DFT results

* N on O's site near the interface of amorphous Al2O3 on amorphous InGaZn4O7, 0.0 Å into the amorphous Al2O3 from interface 1, at a site bonded to 2 Al + 2 Zn: DFT (r2SCAN) (remark: one site in one model; shallow levels aren't counted; includes a wider rearrangement of the stack) thermodynamically stable charge state with EF at the valence band maximum of amorphous InGaZn4O7 2 e, charge state of lowest formation energy at the conduction band minimum of amorphous InGaZn4O7 -1 e
* N-decorated O vacancy near the interface of amorphous HfO2 on amorphous InGaZn4O7, 0.9 Å from interface 2 on the amorphous InGaZn4O7 side: DFT (r2SCAN) (remark: one site in one model; shallow levels aren't counted; the defect moves or rebonds away from this site; includes a wider rearrangement of the stack; a more oxidized form may be more stable) thermodynamically stable charge state with EF at the valence band maximum of amorphous InGaZn4O7 5 e